DFT results

Crystal; Symmetry; Functional; Remark; Result
Ga3InSbAs3; Pm; DFT-PBEsol; -; lowest optical phonon at the zone centre (negative if imaginary) 41.29 cm⁻¹
Rh2CuYC; P4/mmm; DFT-PBEsol; without LO-TO splitting; highest zone-center phonon 498 cm-1